We ran r2SCAN on CuPt-ordered InP₀.₅As₀.₅ [R3m] and found that its lattice constant a is 4.245 Å and its lattice constant c is 20.82 Å.
When Ga₄Al₂P₅As [Cm] is calculated with PBEsol, the lattice constant a is 14.39 Å, the lattice constant b is 3.868 Å, the lattice constant c is 9.241 Å and the β of the conventional cell is 105.9 °.
When a (110) film of AlAs (about 14 Å thick, with Sb for the outermost As) is calculated with PBE, the electron affinity is 4.34 eV.
We ran r²SCAN+D3(BJ)-ATM on a 2D slab of ordered BiSbSe₁.₅Te₁.₅ [Cm] (1 layer) and found that its calculated smallest direct gap is 1.374 eV.